Computed values

CuAu-ordered Ga0.5Al0.5As was studied in DFT-PBE (remark: doubtful: the result may have an error that comes from the set-up or the analysis), where its lowest optical phonon at the zone centre (negative if imaginary) equals 107.7 cm⁻¹.
Within DFT (LDA), ordered Ge0.5Si0.5C in #187 (-2% strain applied along the [1-100] axis) is found to have an electron effective mass of 0.37 m_e.